Simulation summary

Crystal; Space group; System; Theory; Remark; Zr-91 spin-dipolar hyperfine constant A_dip (A∥ = A_iso + 2A_dip) [MHz]
baddeleyite (zirconium(IV) oxide); -; Mn(Zr), charge 0, spin 3/2, about C1 symmetry, nucleus: Zr with 7 O at 2.04 to 2.26 Å, 3.12 Å from the atom with the most spin; r2SCAN on HSE06 geometries; "hardly checked against measurements for such a metal; the isotropic part lacks core polarization; in a test radical the isotropic part was over 25% off the all-electron value"; -0.70
HfZrO4; Pc; W on Hf's site next to interstitial O, polar orthorhombic phase, Hf and Zr in alternate (001) planes, charge -2, spin 1, about C1 symmetry, nucleus: Zr with 8 O at 2.06 to 2.87 Å, 3.51 Å from the atom with the most spin; HSE06 hybrid DFT; "hardly checked against measurements for such a metal; the isotropic part lacks core polarization"; -0.32